Ti5ON4 (#166) by isotropic Eliashberg theory in PBEsol → isotropic Migdal–Eliashberg critical temperature 20.3 K
Ca2Tc6Zn7 (#157), spin-orbit: if heavy by isotropic Eliashberg theory in r2SCAN → isotropic Migdal–Eliashberg critical temperature 0.4 K
BaLaN4 (C2) by isotropic Eliashberg theory in r2SCAN → isotropic Migdal–Eliashberg critical temperature 1.1 K
LuNi2B2C (#139) by isotropic Eliashberg theory in r2SCAN → isotropic Migdal–Eliashberg critical temperature 19.1 K [experiment: superconducting temperature = 16.5 K (single crystal)]